Mo(321) with adsorbed CH$_3$NCH$_2$ by RPBE//rev-vdW-DF2 (remark: the same calculation in rev-vdW-DF2 missed its lab check on binding energies) → harmonic Gibbs free energy of adsorption at 10 Pa and 200 °C -0.41 eV, harmonic Gibbs free energy of adsorption at 10 Pa and 300 °C -0.14 eV, harmonic Gibbs free energy of adsorption at 10 Pa and 400 °C 0.12 eV